According to HSE06, a Si dangling bond (backed by two Si and one Ge, a model of the Pb1 centre) near the interface of SiO₂ on pseudomorphic Si₀.₇₅Ge₀.₂₅(001) with the in-plane lattice constant of Si (1.0 Å into the Si0.75Ge0.25 from interface 1, total charge -1, reaction: Si-H + H in a bond of the channel → bare Si + H2) (remark: one path at one site in one model; the bonds that change differ from those named; the products have a lower arrangement; this method missed its lab check) has an energy of the final state relative to the neutral dangling bond alone, H2 in the gas and an electron at the conduction edge of Si0.75Ge0.25 of 0.07 eV.